Task: estimate the r²SCAN, from the optical spectrum result for tetragonal Cs8Te in I4/m, #87.
Answer: plasma energy of the free electrons 2.06 eV

Task: estimate the r²SCAN, from the optical spectrum result for Mg3Zr12N16 in R-3m.
Answer: plasma energy of the free electrons 5.21 eV

Task: estimate the r²SCAN+rVV10, from the optical spectrum result for rhombohedral KBa3Bi3SnO12 in R-3m, #166.
Answer: plasma energy of the free electrons 2.29 eV

Task: estimate the r²SCAN, from the optical spectrum result for Pd4ZnAl3 in P4/mmm.
Answer: plasma energy of the free electrons 7.55 eV